Computed values

vdW-DF3-opt1 gives HfSeH2 [R3m] a lowest zone-center optical phonon frequency (negative if imaginary) of 169.3 cm-1. PET-OMAD-S+D3(BJ) (machine-learned potential) predicts that S [Cmme] has a lowest zone-center optical phonon frequency (negative if imaginary) of 62.11 cm-1.